DFT results

[r²SCAN] CsAu3S2 [#164]: formation energy = -0.58 eV/atom
[GGA-PBEsol] Ba3CoO6 [#12]: formation energy = -1.92 eV/atom
[DFT-LDA] NiAlF6 [#12] (remark: doubtful: it includes the strain energy of another functional's geometry): formation energy = -2.67 eV/atom
[DFT-LDA] CsCu4P3 [#166]: formation energy = -0.06 eV/atom
[r²SCAN] ordered Pd5Zn0.5Hg0.5 [#12]: formation energy = -0.18 eV/atom
[RPA@r²SCAN] Li4S3OH4 [Pm]: formation energy = -1.10 eV/atom
[GGA-PBEsol] NbRh2Pt [#123]: formation energy = -0.62 eV/atom
[DFT-LDA] SrYAl3Ga [R3m]: formation energy = -0.44 eV/atom
[BEEF-vdW] HfSnPtSe3S3 [P1]: formation energy = -0.69 eV/atom
[r²SCAN] HgBi2F8 [#12]: formation energy = -2.29 eV/atom
[r²SCAN+rVV10] CoCuAl2 [#67] (remark: doubtful: it includes the strain energy of another functional's geometry): formation energy = -0.37 eV/atom
[GGA-PBEsol] Cd3MgSe4 [I-42m]: formation energy = -0.73 eV/atom
[r²SCAN] MnCrAl [#129]: formation energy = 0.03 eV/atom
[HSE] CsTl2BiF6 [#146]: formation energy = -2.26 eV/atom
[r²SCAN+D3(BJ)-ATM] LaYO2BrI [#44]: formation energy = -3.28 eV/atom
[SevenNet-l3i5+D3(BJ) (machine-learned potential)] TiP2O6F2 [#164]: formation energy = -2.60 eV/atom
[RPA@r²SCAN] TiNbNi [#107]: formation energy = -0.17 eV/atom
[MACE-MPA-0 (machine-learned potential)] Y6InBiO2 [#225]: formation energy = -1.47 eV/atom
[RPA@r²SCAN] HfCoP [#187] (remark: doubtful: it includes the strain energy of another functional's geometry): formation energy = -0.92 eV/atom
[r²SCAN] HfSn2O6 [P-31m]: formation energy = -2.42 eV/atom
[optB88-vdW] NaAgAlF6 [#5] (remark: doubtful: it includes the strain energy of another functional's geometry): formation energy = -2.72 eV/atom
[r²SCAN+SOC] AuCuIn4 [#123]: formation energy = -0.20 eV/atom
[HSE06+D3(BJ)] Zn3Sb6SeS2 [#8]: formation energy = -0.30 eV/atom
[BEEF-vdW] ordered Sr0.5Ca0.5Cu [#38]: formation energy = -0.15 eV/atom